Computed values

formula, method, remark, migration barrier (along [0001]) [eV], migration barrier (along [5-720]) [eV], migration barrier in the easiest direction minus the bulk's [eV], "migration barrier in the easiest direction minus the bulk's, plus the segregation energy [eV]"
diffusion of the pair of substitutional O and a vacancy on N sites along the Σ13 (31-40) twin boundary in WC-type TaN, RPBE, not checked against measurements, 4.30, 5.45, 0.78, -2.82